{"compound": "Al2O3 (amorphous, 7.2 surface F per nm²)", "system": "C atom (bonded to 2 F, and to Al of the surface) of intact adsorbed CF2, coverage 0.90 per nm²", "method": "r2SCAN+rVV10", "remark": "one small patch, and a learned potential made the glass; the surface is metastable, as it has a lower form; at best metastable, as a reacted form is lower", "bond length d(C-F) [Å]": 1.28, "C–Al(surf) bond length [Å]": 2.14, "vertical offset Δz from the highest non-H atom of the pre-adsorption surface [Å]": 0.2}